Computed values

At the BEEF-vdW level, MgBeCd4Se2Te4 [C2] (uniaxial strain ε = -1% along [010]) shows a volume of 32 Å³ per atom. At the HSE06 level, YRhBC [P4/nmm] shows a volume of 13 Å³ per atom. At the MACE-MPA-0 (machine-learned potential) level, Mg2YIn5O2 [I4/mmm] shows a volume of 22 Å³ per atom. According to HSE06, AlNbO4 [Cmmm] (-1% biaxial strain in the (100) plane) has a volume of 10 Å³ per atom.